Simulation summary

HSE06+D3 gives lucabindiite (KAs4O6Cl) a calculated energy band gap of 4.70 eV.

r²SCAN gives ramsdellite-type TiO2 a calculated energy band gap of 2.95 eV. When TiO2 (phase not stated) is measured, the band gap is 3.2 eV (bulk).